## zinc-blende GaSb
HSE06 (partly with r2SCAN force constants) + 3- and 4-phonon and isotope scattering results
remark: not checked against measurements
mean phonon scattering rate at 300 K (0.5 THz): 1.5 ns⁻¹
mean phonon scattering rate at 300 K (1 THz): 2.2 ns⁻¹
mean phonon scattering rate at 300 K (1.5 THz): 12 ns⁻¹
mean phonon scattering rate at 300 K (2 THz): 38 ns⁻¹
mean phonon scattering rate at 300 K (3 THz): 47 ns⁻¹

## gaseous Mo(NtBu)2H(StBu)
PBE0-D3(BJ) results
dipole moment: 2.43 D
HOMO energy: -6.73 eV
computed HOMO-LUMO gap: 5.00 eV
zero-point energy: 1009.1 kJ/mol
standard entropy at 298 K: 647 J/(mol K)
harmonic wavenumber of the strongest infrared band: 1270 cm-1

## Ia-3 phase of In2O3 in which titanium substitutes for 6.25% of the indium atoms (1.9×10²¹ dopants per cm³), charge-neutral periodic doping, site bonded to 6 oxygen atoms, cell fixed to the undoped r2SCAN lattice, dopant site symmetry 2, no spin-orbit interaction
HSE06 on r2SCAN geometries results
remark: not checked against measurements; another form is close in energy, and other methods may prefer it
mean energy of the Ti d level in the conduction band (above the valence band edge): 5.01 eV
bottom of the Ti d level in the conduction band (above the valence band edge): 4.84 eV
top of the Ti d level in the conduction band (above the valence band edge): 5.31 eV
filling of the Ti d level in the conduction band: 0.0 %
share on Ti of the Ti d level in the conduction band: 76 %

## neutral Li atom interacting with a neutral Pb atom in vacuum, lowest-energy state found, ratio of the interatomic potential to the unscreened nuclear repulsion
scalar-relativistic r2SCAN results
remark: not checked against measurements; lacks spin-orbit coupling, which matters here
screening function (2.2 Å apart): -0.000704